{"formula": "LiY2CI2(0001)", "sg": "P-3m1", "xc": "DFT-r2SCAN", "surface formation energy [J/m2]": 0.35}
{"formula": "Ruddlesden-Popper Ba2PbO4(101)", "sg": "I4/mmm", "xc": "r2SCAN+rVV10", "surface formation energy [J/m2]": 1.02}
{"formula": "LaIn2(011)", "sg": "Imma", "xc": "r2SCAN+rVV10", "surface formation energy [J/m2]": 0.94}
{"formula": "LaNiSi2(001)", "sg": "Cmcm", "case": "ISPIN = 1", "xc": "DFT-r2SCAN", "surface formation energy [J/m2]": 1.35}